DFT results

Within r²SCAN, an N dangling bond (backed by two Si) near the interface of Si3N4 on GaN(1-100) (3.4 Å into the amorphous Si3N4 from interface 2) (remark: one site in one model; the same calculation in HSE06 missed its lab check) is found to have a thermodynamic charge-state transition energy (+1/0) from the valence band top of GaN of 1.27 eV.